DFT results

Compound	Space group	Case	Method	Remark	⁴³Ca quadrupolar coupling constant CQ [MHz]	η_EFG	Voronoi atomic spin population ρ [electrons]	s contribution to the site's PAW-sphere spin magnetisation [electrons]	p-projected spin magnetization within the atom's PAW sphere [electrons]	d-projected spin magnetization within the atom's PAW sphere [electrons]
wurtzite GaN	P6_3mc, No. 186	F-on-N substitution neighboring a Ca-on-Ga substitution, charge 0, spin 1/2, about C1 symmetry, nucleus: Ca with 1 F at 2.18 Å and 3 N at 2.21 to 2.24 Å, part of the defect, 3.12 Å from the atom with the most spin	HSE06 hybrid DFT	this charge is never the stable one	-1.87	0.84	0.078	0.012	0.005	0.018